compound & space group & functional & remark & result \\
\hline
Cu2MnBr6 & C2/m & r2SCAN+U+rVV10 & - & density 5.04 g/cm³; energy above competing phases 79 meV/atom; states at Fermi level 0.10 per eV per atom \\
BaAl$_2$NF$_5$ & Immm, #71 & DFT (r2SCAN) & - & density 4.16 g/cm³; energy above competing phases 511 meV/atom; cohesive energy 5.06 eV/atom \\
InIr$_3$S$_5$ & Pmn2$_1$, #31 & DFT (r2SCAN) & - & shear modulus 81 GPa; Young's modulus 203 GPa \\
Mg(OH)$_2$·H$_2$O & P1, #1 & r2SCAN+D3 & - & volume 7 Å³/atom \\
W$_2$B & I4/mcm, #140 & DFT (r2SCAN) & - & shear modulus 168.4 GPa; Young's modulus 435 GPa \\
CuPt$_{11}$O$_{16}$ & I$\bar{4}$2m, #121 & DFT (r2SCAN) & the magnetic order is undecided & largest atomic moment 0.08 μB; magnetisation 0.01 T; size of the spin polarisation at Fermi level 5 %; lead of parallel spins over the best other order 0.0 meV per magnetic atom \\
Ta$_3$I$_4$Cl$_3$ & Pa$\bar{3}$, #205 & rev-vdW-DF2 & - & energy to give off solid I 0.63 eV per I atom \\
Li$_2$SrCaH$_6$ & P4/mmm, #123 & hybrid DFT (HSE06) & - & calculated least direct gap 2.49 eV \\